Computed values

Compound & Symmetry & Theory & Result \\
\hline
SrPdSn & P21/c & r2SCAN meta-GGA & interband contribution to ε_2 at 3 eV 8.4; interband contribution to ε_2 at 5 eV 5.4 \\
MgCN₂ & I-42d, #122 & r2SCAN meta-GGA & theoretical min. direct gap 4.87 eV \\
ScHfFeRu & P4mm, #99 & r2SCAN meta-GGA & logarithmic derivative of the magnetic moment with respect to volume 2.16; bulk modulus 127 GPa \\
Zr₂NiAl₅ & Pbam, #55 & r2SCAN meta-GGA & interband contribution to ε_2 at 3 eV 17; interband contribution to ε_2 at 5 eV 12 \\
Lu₂NCl₃ & C2/m, #12 & r2SCAN+rVV10 shifted to the HSE06 gap & long-wavelength limit of the optical refractive index n_∞ 2.02; high-frequency dielectric constant ε_∞ 4.07; refractive index n (λ = 589 nm) 2.06; static electronic birefringence 0.057; optical anisotropy Δn (589 nm) 0.064; reciprocal dispersive power 30 \\
Ca5AuGa2 & I4/mcm & r2SCAN meta-GGA & density of states at the Fermi energy including spin-orbit interaction 0.68 per eV per atom \\
Sr3Zn8Al3 & Immm & r2SCAN meta-GGA & interband contribution to ε_2 at 3 eV 10; interband contribution to ε_2 at 5 eV 4.1 \\
AgCd3Cl8 & C2/m & r2SCAN+rVV10 & V/N 24.3 A^3/atom \\
Zn₂SnSiAs₄ & I-42m, #121 & r2SCAN + SOC & r2SCAN gap with SOC 0.30 eV \\
Hf₆C₂ON₃ & C2/m, #12 & r2SCAN meta-GGA & V_zz(C) -0.20 ×10²¹ V/m²; (V_xx − V_yy)/V_zz at the C site 0.61; V_zz(O) 0.73 ×10²¹ V/m²; (V_xx − V_yy)/V_zz at the O site 0.48; absolute value of the nuclear quadrupole coupling constant of oxygen 0.451 MHz; highest O NQR frequency 0.130 MHz \\
Ba₅SrIn₃ & P6₃/mcm, #193 & r2SCAN meta-GGA & minimum Ba–In interatomic distance 3.43 Å; minimum Sr–In interatomic distance 3.99 Å; shortest Ba–Ba distance 4.03 Å \\
C6H6O6U & Pnnm & r2SCAN+rVV10 & V_zz(U) 103 ×10²¹ V/m²; (V_xx − V_yy)/V_zz at the U site 0.10 \\